Simulation summary

Formula; Case; Method; Remark; Result
fcc Ir Σ27 (1 -4 1)/(-11 -4 5) asymmetric grain boundary (θ = 35.4°) with interstitial C; site ranked 134 of 148 from the most stable by a learned potential, 1.06 solute atoms per nm²; RPBE; not checked against measurements; segregation energy E_seg, referenced to the lowest-energy site in bulk Ir (negative means segregation is favorable) 0.23 eV
interface diffusion of Mo along the Ir(111)‖3C-SiC(111) coincidence interface (Si-terminated 3C-SiC); matched at 4:3 surface cells, rotated by 30°, SiC strained by 1.9% and 1.9%; GGA-PBEsol; "the same calculation in r2SCAN missed its lab check; an idealized interface"; segregation energy referenced to the solute's lowest-energy site in bulk Ir (negative values favor segregation) -0.06 eV